r2SCAN meta-GGA run on AgGaSnSe4 (I-4) finished: theoretical band gap = 1.35 eV; vs measured: AgGaSnSe4 (tetragonal): band gap 1.7 eV